DFT results

[OFR2] ScAuGa (P31m), Li substituting for Au (next to 6 Ga and 3 Sc), 1 in 9 (remark: doubtful: it includes the strain energy of another functional's geometry): ΔE_sub = 1.02 eV
[r²SCAN] Heusler MnCo2Si (Fm-3m), As substituting for Si, 1 in 8: ΔE_sub = 1.09 eV
[HSE06] double perovskite MgLa₂GeO₆, hafnium incorporated on the magnesium sublattice, 1/4 substitution (remark: doubtful: it includes the strain energy of another functional's geometry): ΔE_sub = 3.40 eV
[r²SCAN] V₅Sb₄ (vanadium antimonide) (I4/m), tungsten incorporated on the vanadium sublattice (12-fold site), 1/15 substitution: ΔE_sub = 0.26 eV
[PET-OMat-S (machine-learned potential)] Ta-Mo compound Ta₅Mo₃ (I4mm), zirconium incorporated on the tantalum sublattice (site 1 of 4), 1/20 substitution: ΔE_sub = 0.56 eV
[r²SCAN] alpha-TiAu, copper incorporated on the titanium sublattice, 1/16 substitution: ΔE_sub = 1.72 eV
[r²SCAN] CsAg₂Br₃ (cesium silver bromide) (Cmcm), sulfur incorporated on the bromine sublattice (4-fold site), 1/12 substitution: ΔE_sub = 1.72 eV
[rev-vdW-DF2] Sr₂MgPd₄Si₃ (strontium magnesium palladium silicide) (P-4m2), lead incorporated on the silicon sublattice (4-fold site), 1/12 substitution (remark: doubtful: it includes the strain energy of another functional's geometry): ΔE_sub = 0.28 eV
[PBEsol] CdZn₅S₃Se₃ (Cm), boron incorporated on the zinc sublattice (site 3 of 5), 1/15 substitution (remark: doubtful): ΔE_sub = 3.06 eV
[PBEsol] LaTa₂N₄ (lanthanum tantalum nitride) (Cmcm), yttrium incorporated on the lanthanum sublattice, 1/6 substitution: ΔE_sub = -0.44 eV
[r²SCAN+rVV10] CaGe₂O₅ (P-1), tungsten incorporated on the germanium sublattice (site 2 of 3), 1/12 substitution: ΔE_sub = 0.26 eV
[r²SCAN] Ag₃PSe₄ (Pmn2₁), palladium incorporated on the phosphorus sublattice, 1/4 substitution: ΔE_sub = 1.38 eV
[PET-OMat-S (machine-learned potential)] Ti-Au compound TiAu₂ (I4/mmm), rhodium incorporated on the gold sublattice, 1/18 substitution: ΔE_sub = -0.59 eV
[PBEsol] In3Ga2P4As (Cm), Sn substituting for Ga (site 2 of 2), 1 in 6 (remark: doubtful): ΔE_sub = 1.08 eV
[r²SCAN+rVV10] Sc-Rh-Pt compound Sc₃RhPt₃ (R-3), iron incorporated on the rhodium sublattice (14-fold site), 1/4 substitution: ΔE_sub = 1.05 eV
[HSE06+D3(BJ)] TaMoS3Te (P2/m), W substituting for Mo, 1 in 4: ΔE_sub = 0.28 eV
[r²SCAN] GeSiCSn (Pmc2₁), bismuth incorporated on the tin sublattice, 1/8 substitution: ΔE_sub = 1.24 eV
[PBEsol] NaCl-type InTe, zirconium incorporated on the indium sublattice, 1/16 substitution: ΔE_sub = -0.88 eV
[r²SCAN+D4+SOC] ordered Hg₀.₆₂₅Zn₀.₃₇₅Te (P1), cadmium incorporated on the zinc sublattice (site 2 of 3), 1/6 substitution (remark: doubtful: it includes the strain energy of another functional's geometry): ΔE_sub = -0.03 eV
[optB88-vdW] SrAgSi (P63/mmc), K substituting for Sr, 1 in 8 (remark: doubtful: it includes the strain energy of another functional's geometry): ΔE_sub = 1.76 eV
[HSE06] Sr2Rh2GeSi (P4mm), K substituting for Sr (next to 4 Rh and 4 Si), 1 in 8: ΔE_sub = 1.31 eV
[r²SCAN+SOC] A15 V₃Sb, gallium incorporated on the antimony sublattice, 1/8 substitution: ΔE_sub = 0.28 eV
[r²SCAN] CrAg3Se4 (P-43m), Cd substituting for Ag, 1 in 12: ΔE_sub = -1.30 eV
[PBEsol] Y8GeAs3Te4 (R-3m), P substituting for Te (site 1 of 2), 1 in 8: ΔE_sub = -0.06 eV
[HSE06] SrLaY2Co (P2/m), Zr substituting for La, 1 in 6: ΔE_sub = 0.68 eV
[r²SCAN] AuCu2SbS4 (I-42m), Mg substituting for Au, 1 in 4: ΔE_sub = -2.84 eV
[PET-OMat-S (machine-learned potential)] Ca-Nb-Sn compound CaNb₆Sn₆ (P6/mmm), indium incorporated on the tin sublattice (site 1 of 3), 1/12 substitution: ΔE_sub = 0.50 eV
[LDA] W4Ag (I4/m), Au substituting for Ag, 1 in 5 (remark: doubtful: it includes the strain energy of another functional's geometry): ΔE_sub = -0.65 eV
[r²SCAN] Ba₂Cu₆P₃ (barium copper phosphide) (P-62m), lanthanum incorporated on the barium sublattice, 1/6 substitution: ΔE_sub = -0.16 eV
[r²SCAN] Fr₂PdSe₂ (francium palladium selenide) (Immm), chlorine incorporated on the selenium sublattice, 1/14 substitution: ΔE_sub = -0.32 eV
[HSE06] Ba₃Ga₂Si₂ (barium gallium silicide) (C2/m), indium incorporated on the silicon sublattice, 1/10 substitution (remark: doubtful: it includes the strain energy of another functional's geometry): ΔE_sub = 0.21 eV
[PBEsol] V-Mo-Pt-Ni compound VMoPtNi (Pmmm), niobium incorporated on the vanadium sublattice, 1/8 substitution: ΔE_sub = 0.04 eV